Calculated properties

When an isolated H2O molecule on unsupported graphene with a V6 pore (one hexagon removed) terminated by 6 H atoms, one per edge atom is calculated with r²SCAN+rVV10, the ΔE_ZPE from the free gas to the transition state for permeation is 0.106 eV. When a Zn atom (bonded to 4 O at 1.95 to 2.01 Å) in low-density a-InGaZnO4 model with ρ = 4.75 g·cm⁻³ (non-defective cell, melt-quench realization 6) is calculated with r²SCAN with semicore states (remark: such values missed their lab check; a learned potential made the glass), the electric quadrupole interaction constant C_Q(⁶⁷Zn) is 32.9 MHz. When the Pt_Si–O_i pair in diamond cubic elemental silicon (charge -1, spin 1/2, about Cs symmetry, nucleus: Si with 4 Si at 2.32 to 2.37 Å, 3.86 Å from the atom with the most spin, mean of 2 alike) is calculated with DD-PBE0 on HSE06 geometries (remark: sensitive to the k-mesh; the isotropic part lacks core polarization), the A_iso(²⁹Si) is -25.2 MHz and the anisotropic ²⁹Si hyperfine constant b (A∥ = a + 2b) is -2.88 MHz. We ran optB88-vdW//r²SCAN+rVV10 on the reaction O-[C4H12NSi]* + Mo(NtBu)2(NMe2)2 → O-Mo(NtBu)2(NMe2)* + [C4H12NSi]NMe2 (Mo(NtBu)2(NMe2)2 = bis(tert-butylimido)bis(dimethylamido)molybdenum) at a full inhibitor layer of bis(dimethylamino)dimethylsilane (bound by SiMe2(NMe2)2 + H* → SiC4H12N* + C2H7N; 1.8 per nm²), less one molecule per cell, on amorphous Al2O3 surface with an OH density of 7.2 nm⁻² (lateral cell area: 1.11 nm²) (remark: not checked against measurements; an unconfirmed saddle; crowded by its periodic images; one patch of a glass that a learned potential made; other bonds change too; the slab has a lower form) and found that its transition-state energy relative to the adsorbed state is 1.74 eV. When the reaction O-H* + HfCl4 → O-HfCl3* + HCl at a full inhibitor layer of acetic acid (bound by AcOH + OH* → C2H3O2* + H2O; 4.1 per nm²), less one molecule per cell, on amorphous TiO2 surface with an OH density of 4.1 nm⁻² (A = 1.46 nm², P = 10 Pa) is calculated with transition-state theory on r²SCAN+rVV10 (remark: not checked against measurements; one patch of a glass that a learned potential made; with estimated vibrations), the Arrhenius activation energy of the reaction from the adsorbed state at 250 °C is 0.56 eV, the log10 of the first-order pre-exponential factor for reaction of the adsorbed species in s⁻¹ at 250 °C is 13.1, the log10 of the forward rate constant from the adsorbed state (s⁻¹) at 250 °C is 7.7, the log10 of the rate constant of the reverse reaction in s⁻¹ at 250 °C is 12.4, the Arrhenius-form activation energy for release of the gaseous product from the surface at 250 °C is 0.29 eV and the log10 of the pre-exponential factor for product desorption in s⁻¹ at 250 °C is 15.8. We ran r²SCAN with semicore states on a Ga atom (bonded to 4 O at 1.85 to 1.88 Å) in amorphous 3:1:2 indium-gallium-zinc oxide (non-defective cell, melt-quench realization 1) (remark: such values missed their lab check; a learned potential made the glass) and found that its C_Q(⁷¹Ga) is 15.5 MHz. When a random distribution of Rh on the Al sublattice of RhAl (rhodium aluminide) (space group Pm-3m) (concentration 12% on the aluminum sublattice, 6.1 per 100 sites overall) is calculated with DFT (PBEsol), the atomic RMSD from ideal lattice sites is 0.09 Å and the largest principal strain against the perfect crystal at equal volume (in any cell, uncertain by up to 2 points) is 1.5 %. When the transition state in the aqueous cleavage of the Si-H bond of Si(SiH3)(SnH3)(OH)-H (a cluster model of SiGeSn) by HF2⁻ (3 further explicit waters, etchant at 1 mol/L, direct path with no adduct; at this point: Si-F forms, Si-H breaks and 3 H transfers) is calculated with ωB97M-V/SMD//B3LYP-D4, the WBI of the Si–H bond to the leaving group is 0.21, the IAO partial charge of the central Si is 0.95 e, the intrinsic atomic orbital (IAO) charge of the departing hydrogen is -0.26 e and the WBI of the forming Si–F bond is 0.47. When the second intermediate in the aqueous cleavage of the Si-O bond of Si(OH)2-O in the ring Si(OH)2O(SiH2O)4 (a cluster model of SiO2) by water (helped by H3PO4) (3 further explicit waters, etchant at 1 mol/L, associative path; at this point: adduct) is calculated with ωB97M-V/SMD//B3LYP-D4, the WBI of the Si–O bond to the leaving group is 0.41, the IAO partial charge of the central Si is 1.88 e and the intrinsic atomic orbital (IAO) charge of the departing oxygen is -0.84 e. When the initial uptake of Ge2H6 with no inhibitor on bare (100)-oriented Si substrate with p(2×2)-ordered buckled dimers vs. an a-SiO2 substrate with 4.1 surface OH groups/nm² (precursor pressure at the surface 10 Pa) is calculated with transition-state theory on r²SCAN+rVV10 (no better than guessing on published processes) (remark: this method missed its lab check on sticking probabilities; first steps on ideal surfaces, not a film's selectivity; one patch of a glass that a learned potential made; the limits are for a further step that takes 1 s or no time; the slab has a lower form; this approach missed its lab check on selectivity), the log10 relative uptake rate (bare Si vs. SiO2, 600 °C, lower limit) is 9.7 and the high end of the range of log10(rate of uptake on adsorbate-free Si / rate on SiO2) at 600 °C is 11.0. When the N_O defect in bixbyite indium sesquioxide (space group Ia-3) (uncharged, spin moment 1 μB per defect, 1e20 defects per cm³) is calculated with PBEsol (partly with r²SCAN force constants) + T-matrix and Boltzmann transport (remark: the same calculation in r2SCAN missed its lab check; leaves out scattering by the defect's spin or reorientation), the lattice thermal conductivity κL at 300 K in the mass-only approximation for defect scattering is 12.8 W/(m·K) and the phonon thermal conductivity at 300 K with defect-induced force-constant changes but no mass difference is 11.8 W/(m·K). When HfCl4 adsorbed on a full inhibitor layer of butanoic acid (bound by nPrCOOH → C4H7O2* + ½ H2; 6.3 per nm²) on Ru(0001) (clean surface) (A = 1.57 nm², P = 10 Pa) is calculated with transition-state theory on rev-vdW-DF2//r²SCAN+rVV10 (remark: not checked against measurements; with estimated vibrations), the common logarithm of the fraction of sites occupied by the intact molecule at equilibrium at 250 °C, disregarding reactions is -10.6. When the gas-phase ion-pair formation e⁻ + SeOBr2 → SeOBr⁺ + Br⁻ + e⁻ is calculated with ωB97M-V//ωB97X-D3(BJ) (remark: not checked against measurements), the thermodynamic threshold (T = 0 K) is 7.71 eV. When a Ga atom (with a share of the trapped electrons; neighbours O at 1.87, 1.90 and 1.97 Å; nearest metal In at 2.75 Å; 1.62 Å from the defect) at an O vacancy (charge 0; the missing O was bonded to 2 In and 1 Ga; nearest metals Ga at 1.6 Å, In at 1.9 Å, In at 2.4 Å, Ga at 3.0 Å and Ga at 3.4 Å) in amorphous In-Ga oxide (In:Ga = 1:2) is calculated with LAK on r²SCAN geometries (remark: such values missed their lab check; a learned potential made the glass), the C_Q(⁷¹Ga) is 23.2 MHz and the asymmetry parameter η of the electric field gradient tensor is 0.70. When a Cl atom (in ClZn; bonded to Zn) of reacted ZnCl2 (split into ClZn (on Cu) and Cl (on Cu)) on bare Cu(111) slab (adsorbed at a surface density of 1.14 × 10¹⁴ per cm²) is calculated with RPBE ΔSCF on r²SCAN+rVV10 geometries (remark: not checked against measurements; other products may be lower; a charge-transfer final state, so the main line may lie higher), the BE(Cl 2p3/2) + Φ(adsorbate-free surface) − BE(Cl 2p3/2, Cl bonded to Zn in ZnCl2 gas) is -3.60 eV. We ran ωB97M-V//ωB97X-D3(BJ) on the gas-phase dissociation InMe(SH) → In(SH) + CH3 (remark: not checked against measurements) and found that its BDE at 0 K is 0.86 eV.